First-principles data

1. Cs2MgPbP2 in P-4m2, no. 115: PET-OMat-S (machine-learned potential) bulk modulus K 17 GPa